According to DFT-r2SCAN, ZrIrCu2 [I4/mmm] has a field gradient Vzz (Ir) of -30.6 ×10²¹ V/m² and a field gradient's asymmetry (Ir) of 0.00.
According to DFT-r2SCAN, Ir-193 Mossbauer data on Mg3NiIr2 [Cmmm] has a quadrupole splitting (Ir) of -0.62 mm/s, a field gradient Vzz (Ir) of -3.98 ×10²¹ V/m² and a field gradient's asymmetry (Ir) of 0.17.
According to r²SCAN+rVV10, Ba2Ni [C2/m] has a states at the Fermi level per eV per atom of its element (Ba 5d) of 0.72 and a states at the Fermi level per eV per atom of its element (Ni 3d) of 0.54.
According to DD-RSH-CAM, a F-for-O substitution (F(O)) in orthorhombic V2O5 [Pmmn] (4e (0.25, 0.1, 0.49)) (remark: further charges may be stable) has a transition level above valence band (+1/0) of 2.48 eV and a transition level below conduction band (+1/0) of 2.00 eV.
According to DFT-r2SCAN, Ir-193 Mossbauer data on Cs2IrF7 [C2/c] has a quadrupole splitting (Ir) of -10.93 mm/s, a field gradient Vzz (Ir) of -70.7 ×10²¹ V/m² and a field gradient's asymmetry (Ir) of 0.10.
According to r²SCAN + SOC, Sc4CoPd3 [P4/mmm] has a magnetic anisotropy constant of 0.00 MJ/m³ and a magnetic anisotropy energy of 0.00 meV per magnetic atom.
At the r²SCAN with HSE06 band edges level, interstitial Ga (Ga(i)) in Sr3Ga2O6 [I4/mmm] (remark: further charges may be stable) shows a transition level below conduction band (+3/+1) of 0.28 eV.
According to r²SCAN + SOC, In2WO6 [P42/mnm] has a undoped conductivity over relaxation time (900 K) of 2e-05 ×10¹⁸ per Ω m s.